Calculated properties

r2SCAN with spin–orbit coupling run on potassium mercury arsenide KHgAs [P63/mmc], n-type carriers (remark: The undoped crystal's own electrons and holes change the coefficient by 10 μV/K or more up to 10¹⁹ per cm³ at 300 K, up to 10¹⁹ at 600 K and up to 10²⁰ at 900 K, and the second set's often at heavier doping and lower temperature too. Those values hang on the gap, and on giving electrons and holes the same relaxation time. r2SCAN usually makes a gap too narrow. HSE06 gives these bands a gap of 0.18 eV) finished: peak relaxation-time-normalized power factor at 300 K = 5.4 ×10¹⁰ W/(m K² s), peak relaxation-time-normalized power factor at 600 K = 15 ×10¹⁰ W/(m K² s), peak relaxation-time-normalized power factor at 900 K = 20 ×10¹⁰ W/(m K² s)
HSE06 with spin–orbit coupling run on magnesium zinc platinum oxide MgZnPtO4 [Imma], n-type carriers finished: peak relaxation-time-normalized power factor at 300 K = 12 ×10¹⁰ W/(m K² s), peak relaxation-time-normalized power factor at 600 K = 37 ×10¹⁰ W/(m K² s), peak relaxation-time-normalized power factor at 900 K = 62 ×10¹⁰ W/(m K² s)